* monoclinic In3GaNAs3 (Cm, monoclinic): PET-OMAD-S (machine-learned potential) (remark: doubtful: the cell and its end members may not have kept one structure) formation energy referenced to the Cm phases of Ga4NAs3 and In4NAs3 68.61 meV atom⁻¹